| formula | symmetry | system | functional | remark | result | observed |
|---|---|---|---|---|---|---|
| D03 Fe3Ge | - | uniaxial strain ε = -2.4% along [111] | r²SCAN+rVV10 | - | calculated E_g 0.0 eV | - |
| ZnO | P3m1 | -2.4% biaxial strain in the (0001) plane | PET-OMat-S (machine-learned potential) | - | E_strained − E_unstrained 10.13 meV per atom; average of the two in-plane principal stresses (tension taken as positive) -5.539 GPa | - |
| GaB3Sb3As | Pmm2, no. 25 | - | DFT-HSE06 | - | effective mass of electrons 0.26 m_e | - |
| Al3GaSnSb2Te | Cm, no. 8 | - | DFT-PBEsol | - | calculated E_g 0.7 eV | - |
| In2Al5As4Sb3 | R3m, no. 160 | - | PET-MAD-S 1.6 (machine-learned potential) | - | lowest zone-center optical phonon frequency (negative if imaginary) 27.06 cm^-1 | - |
| Ga6P3As2Sb | P3m1, no. 156 | - | DFT-HSE06 | doubtful: it includes the strain energy of another functional's geometry | ΔE_f -0.4 eV/atom | - |
| Si | C2/m, no. 12 | uniaxial strain ε = +1% along [100] | DFT-PBEsol | - | lowest zone-center optical phonon frequency (negative if imaginary) 71.79 cm^-1; mean phonon thermal conductivity κ_ph at a temperature of 300 K 47.88 W/(m·K); average κ_L at 300 K (isotopically pure) 49.34 W/(m·K) | unstrained Si (diamond cubic, Fd-3m): thermal conductivity = 150 W/(m K) (300 K) |
| Ti2GaN | R-3m, no. 166 | P = 5 GPa | DFT-PBEsol | - | lowest zone-center optical phonon frequency (negative if imaginary) 141.0 cm^-1 | - |
| ordered Sr0.5Ca0.5Se3 | P-4, no. 81 | - | DFT-PBEsol | doubtful | low-frequency dielectric constant 26 | - |
| PtSeTe | P-3m1, no. 164 | - | rVV10 | - | lattice parameter along the a axis 3.988 Å; unit cell dimension c 10.44 Å; mass density 9.280 g/cm3; mean nearest-neighbour distance 2.671 Å | - |
| SnGe5 | P3m1, no. 156 | P = 1.5 GPa | GFN1-xTB (tight binding) | without LO-TO splitting | highest optical phonon frequency at Γ 258 cm^-1 | - |
| TlHSe | I4mm | - | rev-vdW-DF2 | - | ΔE_f -0.1 eV/atom | - |
| ordered Hg0.2Zn0.8S0.2Se0.8 | R3m, no. 160 | - | MACE-MPA-0 (machine-learned potential) | - | lowest zone-center optical phonon frequency (negative if imaginary) 23.01 cm^-1 | - |
| MgCdSTe | P3m1 | - | DFT-r2SCAN | - | calculated E_g 1.2 eV | - |
| ordered SiSe1.5S0.5 | C2, no. 5 | - | DFT-r2SCAN | - | harmonic average of the effective mass of holes over crystal directions 1.018 m_e; ω_max(Γ) of the simulation cell 503.0 cm^-1; enthalpy of mixing ΔH_mix from the I-42d end members SiS2 and SiSe2 5.443 meV per atom | - |
| GaAlPBi | P-4m2 | - | DFT-r2SCAN | - | ΔE_f -0.2 eV/atom | - |